Au2PdSn (space group R3m) was studied in r2SCAN, where its density equals 12.81 g/cm³, its mean distance to the nearest neighbour equals 2.701 Å, its lattice constant a equals 4.498 Å, its lattice constant c equals 13.74 Å and its mean distance from the Pd site to its 7 nearest neighbours equals 2.734 Å.
Na3InP2 (space group Ibam) was studied in r2SCAN, where its density equals 2.754 g/cm³, its mean distance to the nearest neighbour equals 2.738 Å, its lattice constant a equals 6.688 Å, its lattice constant b equals 13.77 Å, its lattice constant c equals 6.437 Å and its mean distance from the Na site to its first shell of neighbours equals 3.261 Å.
MoCu2 (space group C2/c) was studied in PBEsol, where its density equals 9.646 g/cm³, its mean distance to the nearest neighbour equals 2.458 Å, its lattice constant a equals 7.660 Å, its lattice constant b equals 4.692 Å, its lattice constant c equals 4.627 Å and its β of the conventional cell equals 112.6 °.
Within r2SCAN, Ge3S2Se (space group P4/mmm) is found to have a density of 4.867 g/cm³, a mean distance to the nearest neighbour of 2.705 Å, a lattice constant a of 3.875 Å, a lattice constant c of 16.41 Å and a mean distance from the Ge site to its 6 nearest neighbours of 2.738 Å.
Within r2SCAN, Cu3Se2 (space group R32) is found to have a density of 6.888 g/cm³, a mean distance to the nearest neighbour of 2.458 Å, a lattice constant a of 6.262 Å, a lattice constant c of 7.425 Å and a mean distance from the Cu site to its 8 nearest neighbours of 2.571 Å. Measurements on Cu3Se2 (umangite, P-421m) find a density of 6.604 g/cm³ (X-ray density).
Within r2SCAN, WNiCu2 (space group P4mm) is found to have a density of 12.46 g/cm³, a mean distance to the nearest neighbour of 2.519 Å, a lattice constant a of 2.625 Å, a lattice constant c of 7.151 Å and a mean distance from the W site to its 12 nearest neighbours of 2.651 Å.
Within r2SCAN, Sc4Mo4Sn3Ge (space group I4mm) is found to have a density of 7.010 g/cm³, a mean distance to the nearest neighbour of 2.791 Å, a lattice constant a of 5.554 Å, a lattice constant c of 15.24 Å and a mean distance from the Mo site to its 12 nearest neighbours of 2.971 Å.
Within r2SCAN, MnNi7 (space group Fm-3m) (-1.5% biaxial strain in the (001) plane) is found to have a density of 9.046 g/cm³, a mean distance to the nearest neighbour of 2.446 Å, a shortest distance from Mn to its first shell of neighbours of 2.446 Å, a longest distance from Mn to its first shell of neighbours of 2.486 Å and a strain normal to the (001) plane of 1.678 %.